Simulation summary

## NiAs-type vanadium monotelluride
DFT (r2SCAN) results
formation enthalpy: -0.64 eV/atom

## Heusler Co2NbAl (Fm-3m)
r²SCAN+rVV10 results
formation enthalpy: -0.45 eV/atom

## Li3 Mn3 Ni2 O8 (#166)
r²SCAN+rVV10 results
formation enthalpy: -1.91 eV/atom

## YAu (Cmcm)
DFT (r2SCAN) results
formation enthalpy: -0.96 eV/atom

## B1 C1 Mo1 V1 (#63)
DFT (PBE) results
formation enthalpy: -0.49 eV/atom

## Mg1 P4 Rh6 (#187)
DFT (r2SCAN) results
formation enthalpy: -0.81 eV/atom

## Bi1 Sm1 Te1 (#129)
r²SCAN+rVV10 results
formation enthalpy: -1.28 eV/atom

## WB4 (tungsten tetraboride) (#194)
DFT (r2SCAN) results
formation enthalpy: -0.24 eV/atom

## Au1 Cl1 F3 P1 (#11)
r²SCAN+rVV10 results
formation enthalpy: -1.90 eV/atom

## Cl3 Cr1 Rb1 (#221)
DFT (r2SCAN) results
formation enthalpy: -1.79 eV/atom

## Al3 C3 Y1 (#194)
r²SCAN+rVV10 results
formation enthalpy: -0.45 eV/atom

## Cu1 Hg1 Se2 Tl1 (#119)
r²SCAN+rVV10 results
formation enthalpy: -0.20 eV/atom

## K2NaAs7 (Cc)
DFT (r2SCAN) results
formation enthalpy: -0.40 eV/atom

## Co1 Rh3 S8 (#148)
DFT (r2SCAN) results
formation enthalpy: -0.50 eV/atom

## Ba1 Sn2 (#164)
DFT (r2SCAN) results
formation enthalpy: -0.70 eV/atom

## LiMgAs (F-43m)
r²SCAN+rVV10 results
formation enthalpy: -0.89 eV/atom

## CsMgAlF6 (Imma)
DFT (PBE) results
formation enthalpy: -3.44 eV/atom

## Pt2IrTe4 (R-3m)
r²SCAN+rVV10 results
formation enthalpy: -0.34 eV/atom

## GdW2BeB5 (P63/mmc)
DFT (r2SCAN) results
formation enthalpy: -0.38 eV/atom

## Nb5SiB2 (I4/mcm)
DFT (PBE) results
formation enthalpy: -0.67 eV/atom

## As3 Ba4 (#220)
HSEsol results
formation enthalpy: -1.21 eV/atom

## RbPbLuF6 (Pc)
DFT (PBE) results
formation enthalpy: -3.19 eV/atom

## VI2 (vanadium diiodide) (#60)
r²SCAN+U+rVV10 results
formation enthalpy: -0.69 eV/atom
observed: VI2 (P-3m1): formation enthalpy = -251.5 kJ/mol (298 K)

## Ag1 Br2 (#164)
r²SCAN+rVV10 results
formation enthalpy: -0.26 eV/atom